DFT results

[DFT (r2SCAN)] Ge2SiC (space group P-4m2), +1.5% [110] uniaxial strain: ⟨ε⊥⟩ = -0.347 %
[DD-r²SCANH] SnSi3S4Te4 (space group P1): computed VBM–CBM gap = 2.38 eV
[DFT-PBEsol] GeSi11C2 (space group R3m), -2.4% [0001] uniaxial strain: atomic volume = 17.1 Å^3/atom
[DFT-PBEsol] Cs6OTe2 (space group P-3m1): relative permittivity εr (electronic contribution, averaged over directions) = 4.652, direction-averaged n(0) = 2.157, birefringence (ne − no) = 0.009